Calculated properties

ωB97M-V/SMD//B3LYP-D4 run on third transition state in the aqueous cleavage of the Ge-H bond of Ge(GeH3)(OH)2-H (a cluster model of germanium) by OH⁻, 3 further explicit waters, etchant at 1 mol/L, associative path; at this point: 2 H transfers finished: net atomic charge of the germanium centre from intrinsic atomic orbitals = 1.35 e, IAO charge q(H) of the leaving atom = -0.43 e